Simulation summary

An ordered monolayer of the carboxylic acid C5H10O2 (R-COOH → RCOO* + ½ H2, R = butyl) on bare tetragonal W$_{2}$N(001), of the β-Mo$_{2}$N type (3.64 molecules per nm², 2 per cell) was studied in rev-vdW-DF2 (remark: not checked against measurements), where its work function Φ of the uncoated substrate equals 4.23 eV.

Within LAK on r²SCAN geometries, an O atom (bonded to 4 Zn; 3.30 Å from the defect) at interstitial H (charge -1; as a hydroxyl; nearest metals Zn at 2.6 Å, Zn at 2.6 Å, Zn at 2.6 Å, Ga at 2.7 Å and Zn at 2.7 Å) in a-In–Ga–Zn–O with cation ratio In:Ga:Zn = 1:3:6 (remark: such values missed their lab check; a learned potential made the glass; metals trap two of the electrons, and in HSE06 such forms are almost never as stable as charge +1; includes a lasting rearrangement of the glass) is found to have a ¹⁷O NMR quadrupolar coupling parameter C_Q of -2.22 MHz.

BH$_{2}$OC(CH$_{3}$)(CHC(CH$_{3}$)(O))/Rh(100) was studied in detailed balance with unit sticking on rev-vdW-DF2 (remark: this method missed its lab check on binding energies; a lower, chelated state may have been missed; some starts fell apart, so it may be short-lived), where its base-10 logarithm of the desorption rate constant in s⁻¹ at 200 °C equals -5.1, its base-10 logarithm of the desorption rate constant in s⁻¹ at 300 °C equals -1.0 and its base-10 logarithm of the desorption rate constant in s⁻¹ at 400 °C equals 1.9.

Within r²SCAN+rVV10, a loss peak (mostly the O-H stretch of weakly hydrogen-bonded OH bonded to Si; the lower in wavenumber of 2 such) in the infrared difference spectrum (after less before, reacting groups only, field normal to the surface, 20 cm-1 line width) of the step O-H* + InMe3 → O-InMe2* + CH4 on α-cristobalite SiO2(101) with 4.9 single silanols per nm² (1.6 nm² cell) (remark: not checked against measurements; the product may have lower forms) is found to have an IR int. loss (normalized per cell, height-matched single line) of 18 km/mol.

A surface Zr atom (bonded to 6 O, and to C of the adsorbate; 1.6 Å below the adsorbate-free surface's top heavy atom) beside intact adsorbed hexafluorobutadiene on hydroxylated monoclinic ZrO$_{2}$ ($\bar{1}$11) facet with 4.5 μ-OH groups per nm² (coverage 0.75 per nm²) was studied in PBEsol ΔSCF on r²SCAN+rVV10 geometries (remark: its lab check passed, but had no case like this; its calibration, in a metal, may not carry over; less sure for a transition metal in a compound), where its Zr 3d5/2 core-level binding energy (CLBE, from the surface's pre-adsorption vacuum level, aligned to one measured peak) equals 185.35 eV.

An O atom (bonded to 1 In and 2 Ga at 1.83 to 2.12 Å) in a-In–Ga–Zn–O with cation ratio In:Ga:Zn = 3:2:1 (defect-free, quenched sample 6) was studied in LAK on r²SCAN geometries (remark: such values missed their lab check; a learned potential made the glass), where its ¹⁷O NMR quadrupolar coupling parameter C_Q equals 4.68 MHz.

The N interstitial (N$_{i}$) in hafnium diboride (P6/mmm) (most stable site, N next to 2 B, N taken from N2 gas) was studied in r²SCAN+rVV10 on rescaled r²SCAN geometries (remark: not checked against measurements), where its dissolution energy neglecting zero-point vibrations equals 3.61 eV and its dissolution energy with r2SCAN zero-point correction equals 3.65 eV.

Within RPBE, a Nb–N defect pair (Nb$_{Mo}$–N$_{S}$) in molybdenite (moly disulfide) (P6$_{3}$/mmc) (2H polytype, at the measured lattice, charge -1, Cs symmetry, local vibrational mode: the 2nd highest of 4) is found to have a harmonic frequency of 561 cm^-1.